We ran optB88-vdW//rev-vdW-DF2 on the elementary step CH2C(O)CHCCH* → CH2C(O)CHCC* + H* at the Al/Ru-terminated (110) surface of RuAl (remark: the same calculation in rev-vdW-DF2 missed its lab check) and found that its activation barrier from the adsorbed reactant is 0.59 eV.